Within PBEsol ΔSCF on r²SCAN+rVV10 geometries, a C atom (in C2H2; bonded to H and C, and to 3 Ta of the surface; one of 2 alike) of reacted C2H4 (split into C2H2 (on Ta) and 2 × H (on Ta)) on bare Ta(110) (coverage 0.81 per nm²) (remark: not checked against measurements; other products may be lower) is found to have a C 1s binding energy shift with respect to C bound to 2 H and another C in gaseous C₂H₄ (adsorbate-free surface's work function added) of -2.40 eV.
The N_O defect in bixbyite indium(III) oxide (space group No. 206) (charge +2, spin 1/2, about C1 symmetry, nucleus: In with 5 O at 2.09 to 2.21 Å and 1 N at 2.32 Å, 2.32 Å from the atom with the most spin) was studied in HSE06 (remark: the isotropic part lacks core polarization), where its ¹¹⁵In isotropic hyperfine constant equals -219 MHz and its anisotropic ¹¹⁵In hyperfine interaction constant b (A∥ = a + 2b) equals 13.2 MHz.
Within rev-vdW-DF2, the reaction AlHCl* → AlCl* + H* on Al-terminated D023-ZrAl₃(110) (remark: this method missed its lab check) is found to have an intrinsic activation energy of the surface step, from the adsorbed reactant of 0.27 eV.
Ge on La's site next to N on O's site in hexagonal La2O3 (space group P-3m1) (charge +1, spin 1/2, on the O site with 4 La at a mean 2.39 Å, about C1 symmetry, nucleus: N with 1 Ge at 1.83 Å and 4 La at 2.61 to 3.26 Å, part of the defect and with the most spin) was studied in HSE06 (remark: this charge is never the stable one; the sign means little, as η is near 1), where its ¹⁴N NQCC equals 4.73 MHz and its quadrupolar asymmetry parameter ηQ equals 0.97.
a slab of hexagonal wurtzite ZnO(0001) in contact on both sides with the Mo-terminated surface of short-circuited MoN(0001) electrodes (8 cation planes thick, NiAs-type MoN strained to fit the film, single domain) was studied in RPBE on r²SCAN+rVV10 geometries (remark: the same calculation in HSE06 missed its lab check; an interface reacted; a band edge is near the Fermi level in r2SCAN+rVV10, so carriers may spill into the film), where its electron SBH at the interface on the tail side of the polarization vector equals -0.81 eV, its electron Schottky barrier height with polarization pointing toward the interface equals -1.09 eV, its hole SBH at the interface on the tail side of the polarization vector equals 1.72 eV and its p-type Schottky barrier with polarisation pointing towards the interface equals 2.00 eV.
The Ni_Sn defect in tetragonal rutile tin dioxide (charge -1, spin 3/2, about D2h symmetry, nucleus: Ni with 6 O at 2.00 to 2.03 Å, part of the defect and with the most spin) was studied in PBEsol on HSE06 geometries (remark: the ground state is unsure), where its net spin within the atom's Voronoi cell equals 1.907 electrons.
La on Hf's site next to Nb on Hf's site in monoclinic HfO2 (space group P21/c) (charge -1, spin 1/2, about C1 symmetry, nucleus: Hf with 7 O at 2.06 to 2.26 Å, 3.42 Å from the atom with the most spin) was studied in HSE06 (remark: hardly checked against measurements for such a metal; the isotropic part lacks core polarization), where its ¹⁷⁷Hf principal hyperfine coupling constant (smallest in magnitude) equals 6.12 MHz, its ¹⁷⁷Hf principal hyperfine coupling constant (middle by magnitude) equals 6.40 MHz and its principal component of A(¹⁷⁷Hf) with the largest absolute value equals 6.73 MHz.
Within HSE06, substrate-free 1L 2H-WS₂ with one Re adatom (remark: the same atoms are lower as another defect; a hybrid suits the metal reservoir poorly; not checked against measurements) is found to have a q = 0 formation energy w.r.t. hcp Re of 6.63 eV.
Within r²SCAN on PBEsol geometries, randomly placed Pt atoms on Cu sites in CuAl2 (space group I4/mcm) (11.9 per 100 lattice sites, or 36% of the Cu sites) is found to have a DOS at EF of 0.34 states/(eV atom).
the formation of OH* and H* from H₂O* on the Ir(211) slab with EtCp preadsorbed at a surface density of 1.6 nm⁻² (1.82 nm² surface supercell) was studied in harmonic transition-state theory on rev-vdW-DF2 (remark: this method missed its lab check on clean surfaces' barriers; any barrier to entering the layer is left out), where its log10 of the reactive uptake coefficient at 300 °C, excluding site blocking by the layer equals -0.6.
the decomposition of TaCl* to Ta* and Cl* on the (101̄2) surface of TaSi₂, Si-terminated and precovered with 5.2 Cl per nm² (1.53 nm² surface supercell) was studied in harmonic transition-state theory on r²SCAN+rVV10//rev-vdW-DF2 (remark: the same calculation in rev-vdW-DF2 missed its lab check on clean surfaces' barriers; the layer rearranges into a higher form than its reference, and a lower one may exist; the barrier may be too high, as the path starts above the reactants' lowest state; the saddle has no imaginary mode on a rigid slab; the surface itself rearranges; the barrier may be too low, as DFT didn't follow the whole path), where its log10 of the forward rate coefficient in s⁻¹ at 200 °C equals -27.9, its log10 of the forward rate coefficient in s⁻¹ at 300 °C equals -21.0 and its log10 of the forward rate coefficient in s⁻¹ at 400 °C equals -16.0.
The C_O-Cuᵢ complex in corundum (aluminum oxide) (minimum-energy configuration at every charge state) was studied in DD-r²SCAN (remark: not checked against measurements), where its relaxation volume (charge state -1, electron reservoir at the VBM) equals 17.8 Å3, its ΔV_rel (q = -1, EF = EC) equals 9.7 Å3, its biaxial strain coefficient of the formation energy ((001) plane, tensile strain positive) in charge state -1, Fermi energy at the valence-band maximum equals -466 meV/%, its strain derivative of the defect formation energy for uniaxial stress along [100] (tensile strain positive), charge state -1, EF at the VBM, minimum over defect orientations equals -183 meV/% and its max ∂E_form/∂ε for [100] uniaxial stress, tension positive, maximum taken over orientations, charge state q = -1, εF = VBM equals -152 meV/%.
The Os_Si defect in titanium disilicide (TiSi₂) (space group No. 63) (most stable of the symmetry-inequivalent sites) was studied in r2SCAN (remark: not checked against measurements), where its defect formation energy of dissolved Os, chemical potentials fixed by bulk Os and bulk Si equals 0.51 eV.
Within HSE06 at r²SCAN's lattice, F on C's site next to Sc on Si's site in 4H-SiC (space group P63mc) (4H polytype, charge -1, C1 symmetry, atom: the defect's F, with 1 Si and 1 Sc as neighbours) is found to have an Einstein frequency along the stiffest axis (all other atoms fixed) of 743 cm^-1.
Within r²SCAN on r²SCAN+rVV10 geometries, intact adsorbed Mo(C6H6)2 on (101)-oriented α-cristobalite SiO₂ with a single-silanol surface concentration of 4.9 × 10¹⁴ cm⁻² (coverage = 0.61/nm2) is found to have an adsorbate-induced VL shift vs. the surface before adsorption of -0.53 eV.
Within LAK on r²SCAN geometries, an H atom (neighbours Zn at 1.75 Å (which has 3 O), In at 1.98 Å (4 O), In at 2.02 Å (4 O); nearest O at 2.55 and 2.61 Å) at an O vacancy holding one H (charge 0; as H on metal; the missing O was bonded to 3 In; nearest metals In at 1.8 Å, In at 2.0 Å, In at 2.2 Å, Zn at 3.1 Å and Zn at 3.3 Å) in low-density amorphous structure of InGaZnO₄ at 4.75 grams per cubic centimetre (remark: not checked against measurements; a learned potential made the glass; it may ionize in a larger cell; this form is never the stable one in HSE06) is found to have an isotropic part of the ¹H hyperfine tensor of 148 MHz, an A_min(¹H) (hyperfine principal value of smallest magnitude) of 143 MHz, a ¹H A-tensor principal value (middle by absolute value) of 144 MHz and a largest-magnitude eigenvalue of the ¹H hyperfine matrix of 158 MHz.
Within LAK on r²SCAN geometries, an In atom (bonded to 4 O; to 5 O without the defect; 2.23 Å from the defect) at an O vacancy (charge 0; the missing O was bonded to 2 In and 2 Zn; nearest metals Zn at 1.8 Å, In at 2.2 Å, In at 2.2 Å, Zn at 2.4 Å and Zn at 3.1 Å) in non-crystalline In-Zn oxide of metal composition In:Zn = 1:3 (remark: such values missed their lab check, which had only other elements; a learned potential made the glass; it may ionize in a larger cell) is found to have a C_Q(¹¹⁵In) of 125 MHz.
arsenic occupying an indium lattice site near the interface of HfO₂ on In-terminated InAs(001) (3.5 Å into the InAs from interface 2, the lower cation-terminated (001) face of InAs against HfO2, at a site bonded to 4 As) was studied in TASK (remark: one site in one model; shallow levels aren't counted), where its thermodynamically stable charge state for EF at the InAs valence band maximum equals 2 e and its charge state with the lowest formation energy for EF at the CBM of InAs equals 0.00 e.
The Nb_As defect in α-arsenic tritelluride (4i site, CN = 6 (Te), mean d = 2.87 Å) was studied in DD-RSH-CAM (remark: a charge may not be stable; a further charge may be stable; this method missed its lab check), where its most positive stable charge equals 2 e and its lowest stable defect charge state equals -2 e.
gaseous Ir(EtCp) (name: (ethylcyclopentadienyl)iridium) was studied in binary-encounter-Bethe (BEB) theory on G0W0 levels//ωB97X-D3(BJ) (remark: not checked against measurements), where its maximum total electron ionization cross section σ_max equals 27.5 Å² and its electron ionization (EI) cross-section peak energy equals 68 eV.
Within HSE06, the C_O-F_O complex in ordered Hf₀.₅Zr₀.₅O₂ (space group No. 7) (polar orthorhombic phase, Hf and Zr in alternate (001) planes, charge 0, spin 1/2, on the O site with 1 Hf and 2 Zr at a mean 2.11 Å and the O site with 2 Hf and 2 Zr at a mean 2.19 Å, about C1 symmetry, nucleus: C with 2 Hf at 2.15 to 2.26 Å and 2 Zr at 2.20 to 2.22 Å, part of the defect and with the most spin) (remark: this charge is never the stable one) is found to have an A_iso(¹³C) of 29.5 MHz, a dipolar part of the ¹³C hyperfine interaction, (A∥ − A_iso)/2 of 58.1 MHz, a net spin within the atom's Voronoi cell of 0.678 electrons, a s-projected spin magnetization within the atom's PAW sphere of 0.016 electrons and a p-projected spin magnetization within the atom's PAW sphere of 0.338 electrons.
Within optB88-vdW//rev-vdW-DF2, CCHCHCHCHC(ads) on Pt(111) (remark: the same calculation in rev-vdW-DF2 missed its lab check) is found to have a formation energy relative to CH₄(g) and H₂(g) of 6.10 eV.
Within HSE06-D3(BJ)//r²SCAN+rVV10, the etch step (*P)2(*PH)InBr → the surface without it + InBr(g) (InBr leaving; once the site has reacted with 1 HBr) on clean (110) surface of InP (surface unit cell of 1.47 nm²) (remark: not checked against measurements) is found to have a reaction energy including product desorption of 3.28 eV.
The reaction W-O + NH3 → W-NH2 + H-O of one molecule with one W-O bond in amorphous WO3 (mean over 3 typical bonds) was studied in r²SCAN+rVV10 (remark: this method missed its lab check on reaction energies; a learned potential made the glass; its cells are open ones, with large voids; the search is unsure in glasses with a metal; at some sites the attacked bond doesn't fully break), where its ΔrE relative to the infinitely separated molecule and glass, negative if exoergic equals -0.11 eV.
Within HSE06 ΔSCF on r²SCAN+rVV10 geometries, a C atom (in C8H20N2Ti; bonded to 3 H and C; one of 4 alike) of the adsorbed product of the step O-H* + O-Ti(NEt2)3* → (O)2Ti(NEt2)2* + HNEt2 (earlier: Ti(NEt2)4 binds at O-H and loses NEt2 as HNEt2) on hydroxylated anatase TiO2(001), with 4.7 terminal OH per nm² (coverage 0.78 per nm²) (remark: not checked against measurements; the real surface's full reconstruction is left out; the product may have lower forms) is found to have a core-level C 1s binding-energy shift (relative to C bonded to 3 H and C in gaseous Ti(NEt2)4) of 0.25 eV.
A Ga atom (bonded to 5 O at 1.88 to 2.04 Å) in non-crystalline Ga-Zn oxide of metal composition Ga:Zn = 5:1 (defect-free quenched configuration #5) was studied in r2SCAN (remark: such values missed their lab check; a learned potential made the glass), where its ⁷¹Ga C_Q equals 14.0 MHz and its ηQ equals 0.58.
An O atom (bonded to 1 In and 2 Ga; 3.27 Å from the defect) at an O vacancy holding one H (charge +1; as H on metal; the missing O was bonded to 3 Ga; nearest metals Ga at 1.7 Å, Ga at 2.0 Å, Ga at 2.3 Å, Ga at 3.3 Å and In at 3.5 Å) in non-crystalline In-Ga oxide of metal composition In:Ga = 1:1 was studied in r2SCAN (remark: not checked against measurements; a learned potential made the glass; without the cell's charged background, about 0.2 eV higher per unit of positive charge; with the core hole its sign may differ), where its initial-state contribution to the O 1s binding energy shift from the average over O atoms in the defect-free film equals 0.18 eV and its initial-state O 1s core-level binding energy shift relative to the same atom in the defect-free structure equals 0.08 eV.
Interstitial H in cubic BAs (space group F-43m) (net spin 0 μB at charge +1 and 1 μB at charge 0) was studied in HSE06, where its configuration coordinate displacement ΔQ for the +1/0 transition equals 1.71 amu^½ Å and its largest atomic displacement between the +1 and 0 charge states equals 0.41 Å.
A vacancy of Ge in rutile GeO2 (space group P42/mnm) (net spin 2 μB at charge -2 and 1 μB at charge -3) was studied in HSE06 (remark: such values missed their lab check), where its emission FWHM at 0 K for hole capture in charge state -3 equals 0.44 eV.
the surface reaction CH₃OH* → CH₂OH* + H* over Ru(0001) at a Me-amd coverage of 3.1 per nm² (1.59 nm² cell, Me-amd: N,N'-dimethylacetamidinate) was studied in harmonic transition-state theory on RPBE//rev-vdW-DF2, where its log₁₀(k_−1/s⁻¹), reverse step, per site with θ = 1 for each reacting adsorbate, T = 300 °C equals 5.0 and its log10 of the reactive uptake coefficient at 300 °C, excluding site blocking by the layer equals -21.4.
The reaction SiH2Cl* → SiHCl* + H* (decomposition of an adsorbed fragment; the group's H moves to a surface Si atom that is three or more bonds from its site, and its Si atom bonds to a surface Si atom that is two bonds from its site) at the two atoms of one dimer (Si-SiH2Cl and Si-Cl) on otherwise clean Si(001)-2×1, with one P atom in the nearest like top site that isn't bonded to the site (2.36 nm² cell) was studied in rev-vdW-DF2//r²SCAN+rVV10 (remark: r2SCAN+rVV10 missed its lab check on barriers; a bare dimer is flat rather than buckled in some state; a lower path may exist; its electronic state is in doubt; the reference surface relaxed to a lower form), where its Ea equals 1.27 eV.
A Ga atom (bonded to 4 O; 2.43 Å from the defect) at an O vacancy holding two H (charge +2; as one H on metal and a hydroxyl; the missing O was bonded to 1 In, 1 Ga and 1 Zn; nearest metals Ga at 2.0 Å, In at 2.2 Å, Zn at 2.2 Å, Ga at 3.2 Å and Ga at 3.8 Å) in amorphous oxide with a metal composition of In:Ga:Zn = 1:4:1 was studied in r2SCAN (remark: not checked against measurements; a learned potential made the glass; without the cell's charged background, about 0.2 eV higher per unit of positive charge; with the core hole its sign may differ), where its initial-state contribution to the Ga 1s binding energy shift from the average over Ga atoms in the defect-free film equals 0.41 eV and its initial-state Ga 1s core-level binding energy shift relative to the same atom in the defect-free structure equals 0.41 eV.